Simulation summary

Q: What does DFT (PBEsol) give for the (100) surface of CaLi₂ intermetallic in I4/mmm (17.1 Å thick film)?
A: The WF is 2.9 eV.

Q: What does HSE03 give for Al4PAs2Sb in Pmm2?
A: The calculated band-gap energy is 1.2 eV.

Task: estimate the DFT (PBEsol) result for the (11-20) surface of YAlO3 in R-3c (5.3 Å film).
Answer: surface energy σ 1.3 J m-2

Q: What does r2SCAN+rVV10 give for the (100) surface of VTaO4 in I-4m2 (3.9 Å film) (remark: doubtful: it includes the strain energy of another functional's geometry)?
A: The surface energy σ is 1.0 J m-2.

Task: estimate the DFT (PBE) result for an As substitutional on Se in AgCrSSe in R3m (site fraction 1/7).
Answer: substitution energy E_sub 1.0 eV

Task: estimate the DFT (PBEsol) result for a neutral Sb monovacancy (site 3 of 3) in ordered Ga₀.₅Al₀.₅As₀.₂₅Sb₀.₇₅ in R3m (32-atom simulation cell).
Answer: mean outward NN displacement Δr around the defect -0.236 Å and greatest distance moved by any host atom 0.738 Å

Q: What does DFT (PBEsol) give for L10 PtPd?
A: The mean density of states in a window of roughly ±0.2 eV centred on EF is 1.790 states/eV per atom and the average Fermi velocity is 3.434 10⁵ m/s.

Task: estimate the DFT (PBE) result for a (110) film of AlAs (about 14 Å thick).
Answer: conduction band minimum below the vacuum level 4.5 eV